## TlCdBr3 (Pnma, no. 62)
r²SCAN+rVV10 results
remark: without LO-TO splitting
maximum zone-center phonon frequency (no LO-TO splitting): 174 1/cm

## BaCaP4O12 (P21/c, no. 14)
r2SCAN meta-GGA results
remark: without LO-TO splitting
maximum zone-center phonon frequency (no LO-TO splitting): 1316 1/cm